- single TaOF$_2$ sheet adopting the NbOI$_2$ crystal structure, relaxed from a polar start: r2SCAN+rVV10 (remark: it has no polar well; another form is lower than the polar one) lattice parameter along the metal-oxygen chain axis 3.825 angstrom, lattice constant along the halide-bridged axis 5.864 angstrom, metal-metal distance alternation across the halogen bridges, long minus short 0.530 angstrom